{"compound": "NbTe3", "space_group": "Cmcm", "method": "r2SCAN+rVV10", "atomic volume [Å3/atom]": 27}
{"compound": "Fe2VSe4", "space_group": "C2/m, No. 12", "method": "DFT-PBEsol", "current-weighted average electron MFP ⟨ℓ⟩ at 300 K [nm]": 1.2, "magnitude of the current spin polarization [%]": 0.0}
{"compound": "Al4VO7", "space_group": "Cmcm, No. 63", "system": "at 300 K", "method": "r2SCAN+U", "phonon thermal conductivity [W m-1 K-1]": 17, "κ_lat without phonon-isotope scattering [W m-1 K-1]": 17, "lattice thermal conductivity including grain-boundary scattering (100 nm grains) [W m-1 K-1]": 9.7, "lattice thermal diffusivity α_L [mm²/s]": 7.0, "ρc_v [MJ/(m³ K)]": 2.38, "heat-capacity-weighted anharmonic phonon linewidth as a percentage of frequency": 0.75}
{"compound": "Mg2Sn2As3P", "space_group": "C2", "system": "electrons", "method": "HSE06 with spin–orbit coupling", "peak relaxation-time-normalized power factor at 300 K [×10¹⁰ W/(m K² s)]": 2.1, "peak relaxation-time-normalized power factor at 600 K [×10¹⁰ W/(m K² s)]": 17, "peak relaxation-time-normalized power factor at 900 K [×10¹⁰ W/(m K² s)]": 47}
{"compound": "Pd(SeO3)2", "space_group": "P21/c, No. 14", "system": "at 300 K", "method": "DFT-r2SCAN", "κ_L along a in a single 100 nm grain [W m-1 K-1]": 10, "intragrain lattice thermal conductivity along b for a grain size of 100 nm [W m-1 K-1]": 4.4, "lattice thermal conductivity along the c axis within a single 100 nm grain [W m-1 K-1]": 6.9}
{"compound": "NiP2O6", "space_group": "C2/c", "method": "r2SCAN+U", "E_form [eV/atom]": -2.2}
{"compound": "Ag2O(SO4)", "space_group": "C2/m", "method": "DFT-r2SCAN", "average phonon wavenumber [cm^-1]": 400, "Debye temperature from the mean phonon frequency [K]": 767, "largest phonon band gap [cm^-1]": 296, "zero-point vibrational energy [meV/atom]": 74.3, "specific heat at constant volume at 298 K [J/g·K]": 0.440}
{"compound": "InB3O6", "space_group": "C2", "method": "DFT-r2SCAN", "highest polar LO phonon frequency [cm^-1]": 1576}
{"compound": "BeO", "space_group": "F-43m", "method": "DFT-r2SCAN", "remark": "signs depend on the cell's orientation", "r41 [pm/V]": 0.63}
{"compound": "Sr6YRh(BO3)6", "space_group": "R-3, No. 148", "system": "p-type transport", "method": "HSE06 with spin–orbit coupling", "remark": "The holes are so heavy that they may hop rather than move in bands, which the calculation assumes", "thermopower S with 1e+18 carriers/cm³ at 600 K [μV/K]": 759, "thermopower S with 1e+19 carriers/cm³ at 600 K [μV/K]": 560, "thermopower S with 1e+20 carriers/cm³ at 600 K [μV/K]": 361, "thermopower S with 1e+21 carriers/cm³ at 600 K [μV/K]": 154}
{"compound": "Mo3Te4", "space_group": "R-3, No. 148", "system": "inner-shell 3d electrons of Te atoms, reference: NiTe2, in space group 164", "method": "DFT-r2SCAN", "Fermi-level-referenced binding energy (BE) [eV]": 572.08, "XPS binding energy shift [eV]": -0.54, "initial-state contribution to the binding energy shift [eV]": -0.92, "core-level shift due to final-state effects [eV]": 0.39}
{"compound": "Ca2Ga2O5", "space_group": "Ima2, No. 46", "method": "DFT-r2SCAN", "√⟨u²⟩ per Cartesian component for Ca at 298 K [Å]": 0.082, "√⟨u²⟩ per Cartesian component for Ga at 298 K [Å]": 0.069, "√⟨u²⟩ per Cartesian component for O at 298 K [Å]": 0.084}
{"compound": "RbSm2CuSe4", "space_group": "Cmcm, No. 63", "method": "r2SCAN+rVV10", "frequency of the highest phonon mode [cm^-1]": 216, "highest zone-centre LO frequency [cm^-1]": 216, "average phonon wavenumber [cm^-1]": 121, "Debye temperature from the mean phonon frequency [K]": 232, "largest phonon band gap [cm^-1]": 0, "zero-point vibrational energy [meV/atom]": 22.5}
{"compound": "Ga2Se2S", "space_group": "Cc, No. 9", "system": "conduction-band electrons", "method": "r2SCAN with spin–orbit coupling", "thermopower S with 1e+18 carriers/cm³ at 300 K [μV/K]": -303, "thermopower S with 1e+19 carriers/cm³ at 300 K [μV/K]": -128, "thermopower S with 1e+20 carriers/cm³ at 300 K [μV/K]": -35}
{"compound": "LaPS4", "space_group": "I41/acd, No. 142", "method": "DFT-HSE06", "electronic dielectric constant": 4.97, "refractive index": 2.23, "double refraction": 0.074, "R (below E_g)": 0.145, "electronic polarisability [Å³ per formula unit]": 20.1}
{"compound": "Zr3ZnC", "space_group": "Cmcm, No. 63", "method": "DFT-r2SCAN", "resistivity temperature coefficient α at 300 K [% per K]": 0.37, "77 K resistivity [μΩ-cm]": 9.6, "lowest 8 nm nanowire resistivity among the three axes at 300 K [μΩ-cm]": 42, "current-weighted average electron MFP ⟨ℓ⟩ at 300 K [nm]": 3.2, "Drude relaxation time at 300 K [fs]": 8.1, "electronic thermal conductivity κ_e at 300 K estimated using the Wiedemann-Franz law [W m-1 K-1]": 12}